MgZnS2 in Pmc21 was studied in PBE, where its energy of mixing from ZnS and MgS in the P63mc structure equals 10.01 meV/atom.